Calculated properties

Task: estimate the r2SCAN meta-GGA result for rhombohedral Fe₇Cr₆ in R3̄m ((0001) in-plane biaxial strain of +1%).
Answer: magnetization M 1.69 μB/atom

Task: estimate the AM05 result for cubic Sr₂FeTaO₆ in Fm3̄m.
Answer: magnetization M 0.48 μB/atom

Task: estimate the r2SCAN meta-GGA result for monoclinic Mn₆ZnSn in Pm (at p = 2 GPa).
Answer: magnetization M 0.02 μB/atom

Task: estimate the r2SCAN meta-GGA result for NiAuPd3Ag in P-6m2.
Answer: magnetization M 0.20 μB/atom

Q: What does r2SCAN meta-GGA give for monoclinic V₃Pd₇ in C2/m (FM)?
A: The magnetization M is 0.55 μB/atom.

Task: estimate the PBEsol+SOC result for tetragonal MgRhCo₂C in P4/mmm ((001) in-plane biaxial strain of +1.5%).
Answer: magnetization M 0.20 μB/atom

Q: What does TASK give for Na3RuF7 in Cm (on the lattice of Ag3RuF7)?
A: The magnetization M is 0.18 μB/atom.

Q: What does DFT (PBEsol) give for tetragonal RhCo₆Pt in P4/mmm (-4.5% biaxial (100) strain at constant perpendicular cell length)?
A: The magnetization M is 1.21 μB/atom.